Computed values

* K3Ce2VSe6 (C2/m): HSE06 calculated bandgap 1.84 eV
* Cu2NiSnO4 (P2/m): r²SCAN+U shifted to the HSE06 gap long-wavelength limit of the optical refractive index n_∞ 2.20, optical dielectric constant 4.82, refractive index at a wavelength of 589 nm 2.30, optical anisotropy Δn in the long-wavelength limit 0.207, double refraction for 589 nm light 0.270, threshold energy for direct absorption of 1 per micrometer 3.19 eV
* Y2Zn6In (P-3m1): r2SCAN wavelength of the reflectance dip 480 nm, reflectivity at the bottom of the spectral dip 53 %
* SrVTeO6 (P312): GW (G₀W₀@r²SCAN) calculated bandgap 2.19 eV